With r²SCAN+U, we obtain for CoTi₄(PO₄)₆ in R3̄, rhombohedral an other spins edge below the valence band top of 0.02 eV and an other spins edge above the conduction band bottom of 0.00 eV.